First-principles data

Sc2ZrN2(11-20) (R-3m, #166), 8.0 Å slab | HSE06 | average DOS within approximately ±0.2 eV of the Fermi level 0.525 states/eV per atom
Au4In(100) (I4/m, #87), 9.9 Å slab | r²SCAN | average nearest-neighbor distance ⟨dNN⟩ 2.791 angstrom | extent of the slab's atomic coordinates along the surface normal 8.450 angstrom | minimum interatomic distance 2.736 angstrom
Ti5Rh4Pt(110) (P4/mmm, #123), 4.1 Å slab | r²SCAN+SOC | average DOS within approximately ±0.2 eV of the Fermi level 0.990 states/eV per atom
Cd4PdPtCu6 (R-3m, #166) | PET-OMat-S (machine-learned potential) | K0 111 GPa
CsRb3Ni2Bi4 (Amm2, #38) | r²SCAN | ΔH_mix relative to Cs2NiBi2 (Cmcm) and Rb2NiBi2 (Cmcm) -4.990 meV per atom
Ni10As2Te3Se (Amm2, #38) | r²SCAN+D3(BJ) | heat of formation -0.23 eV atom⁻¹
Ta3W3Mo(11-20) (R3m, #160), 9.0 Å slab | r²SCAN | average nearest-neighbor distance ⟨dNN⟩ 2.697 angstrom | extent of the slab's atomic coordinates along the surface normal 6.882 angstrom | minimum interatomic distance 2.656 angstrom
TiCl2 (R3m), sheet, 1 layer | r²SCAN+D3(BJ) | EA 3.32 eV
La4Pt6ZnHgSn8 (I-42m) | SCAN | average DOS within approximately ±0.4 eV of the Fermi level 0.374 states/eV per atom
SrCo4Ge6 (I-42m, #121) | PBEsol | volume 15.2 Å3/atom
KBaHgSb (F-43m), (110) surface, 11.6 Å film | PBEsol | surface energy σ 0.36 J m-2
IrCo2Ni2Al5(110) (P4mm, #99), 6.1 Å slab | HSE06 | net magnetization 0.23 μ_B/atom
NiCuZnAl(110) (P4mm, #99), 6.1 Å slab | r²SCAN-L (remark: doubtful: it includes the strain energy of another functional's geometry) | surface energy σ 1.34 J m-2
Ti2SnS6 (P-31m, #162) | LDA | average DOS within approximately ±0.4 eV of the Fermi level 0.250 states/eV per atom | highest phonon frequency at q = 0 for the cell used in the calculation 377.4 cm-1 | ΔH_mix relative to SnS2 (P-3m1) and TiS2 (P-3m1) 88.66 meV per atom
MgPt5Al2 (I4/mmm, #139) | MACE-MPA-0 (machine-learned potential) | K0 172 GPa
MgBeSi2As3P (P1) | PBEsol | K0 75 GPa
ZrSn2S2Se4, 2D sheet | SCAN+rVV10 (remark: doubtful) | EA 5.67 eV
In7GaSe4S4 (P1, #1), neutral V_{In} defect (site 3 of 7), 32 atoms per supercell | rVV10 | mean outward displacement of first-shell atoms from the defect site -0.369 angstrom | largest atomic shift in the host crystal 1.628 angstrom
GdSeO3Cl (Pnma, #62) | r²SCAN | maximum local spin moment 6.914 μB
La2Pt2Pd4B (I4/mmm, #139), Zn_{Pt} defect, on 1 of 8 sublattice sites | r²SCAN | substitutional energy 1.96 eV
LaSnSe (I4/mmm, #139) | PBEsol | average DOS within approximately ±0.4 eV of the Fermi level 0.545 states/eV per atom
lizardite-1T (Mg3H4Si2O9), 2D sheet, layer count 1 | r²SCAN+D3(BJ) | cleavage energy Ecl 0.63 J m-2
Ti4Ir3 (P-1) | PBEsol | min. optical phonon freq. at Γ (imag. as negative) 74.07 cm-1
Ca2Mg3Ga (R-3m), In substituting for Ga, 1 in 4 | HSE06 | substitutional energy -0.23 eV
AsP3Se6 (Cm) | r²SCAN+D3(BJ) (remark: doubtful: the cell and its end members may not have kept one structure) | ΔH_mix relative to P2Se3 (C2/m) and As2Se3 (C2/m) 5.503 meV per atom
Sc4AsTe3Se (Cm, #8) | r²SCAN | average DOS within approximately ±0.4 eV of the Fermi level 0.399 states/eV per atom | Voigt–Reuss–Hill shear modulus 37.40 GPa | polycrystalline Young's modulus (Hill) 91.44 GPa | ΔH_mix relative to Sc4AsSe4 (I4/m) and Sc4AsTe4 (I4/m) 20.87 meV per atom | VRH Poisson's ratio 0.223 | polycrystalline longitudinal elastic wave velocity vl 4.523 km s⁻¹
Rh2Ga5 (P-1) | mBEEF | average DOS within approximately ±0.4 eV of the Fermi level 0.211 states/eV per atom
K2Na2ThO4 (C2/m, #12), Ca_{K} defect, on 1 of 6 sublattice sites | r²SCAN | unit-cell edge length a 12.41 angstrom | cell length b 3.687 angstrom | c 8.822 angstrom | average of the 5 shortest interatomic distances from the doping site 2.560 angstrom | atomic volume change ΔΩ/Ω0 -1.563 %
FrMnBr3(10-10) (P63/mmc, #194), 19.8 Å slab | r²SCAN (remark: not the ground state) | surface energy σ 0.11 J m-2
2H-NbSe2 (P63/mmc), Te substituting for Se, 1 in 16 | TM (remark: doubtful: it includes the strain energy of another functional's geometry) | substitutional energy 0.68 eV
cristobalite-like GeSe2 (I-42d, #122), Rh_{Ge} defect, on 1 of 10 sublattice sites | LDA | calculated energy separation between the highest filled and lowest empty states 0.000 eV
Ru4CoIr7 (C2) | TM | average DOS within approximately ±0.4 eV of the Fermi level 0.983 states/eV per atom